DFT results

Calculations on neutral interstitial Mo in monoclinic WMoSSe3 [No. 8] (calculated in a cell of 24 atoms) with GFN1-xTB (tight binding) yield a calculated gap between the highest occupied and lowest unoccupied levels of 0.000 eV.